First-principles data

According to LDA, a two-dimensional structure of BiSbTe3 (+1.5% in-plane uniaxial strain perpendicular to the shortest lattice vector) has an EA of 4.0 eV. At the RPBE level, a two-dimensional structure of Ge2TeSe (uniaxial Δa/a0 = +2% at fixed transverse dimensions, with a the shortest lattice vector) (remark: doubtful: the k-points may have missed a band edge, or a crossing of bands) shows an EA of 3.4 eV. At the r²SCAN level, a two-dimensional structure of MoSSe (remark: doubtful) shows an EA of 3.9 eV. According to rVV10, a sheet of Sb2S3 has an EA of 5.4 eV. According to GGA-PBE, a two-dimensional structure of HfSSe (keeping the PtSSe lattice) has an EA of 5.0 eV. At the GGA-PBEsol level, a sheet of Sn3PbO4 (+0.8% uniaxial strain in its plane, at right angles to a shortest lattice vector) (remark: doubtful) shows an EA of 2.8 eV. At the HSE06@PBE level, a sheet of SnSb2S2Te2 (+0.5% biaxial strain in its plane) (remark: doubtful) shows an EA of 4.1 eV. According to GGA-PBE, a two-dimensional structure of HfZrP2I2 (remark: doubtful) has an EA of 3.5 eV. According to GGA-PBEsol, a two-dimensional structure of Sn4S5Se3 (remark: doubtful) has an EA of 5.2 eV. According to GGA-PBEsol, a sheet of Al2TeSe (remark: doubtful) has an EA of 3.7 eV. At the HSE06 level, a sheet of GeSnSSe3 (remark: doubtful) shows an EA of 5.6 eV. According to LAK, a two-dimensional structure of WMo2S4TeSe (both in-plane lattice constants changed by +3%) (remark: doubtful) has an EA of 4.0 eV.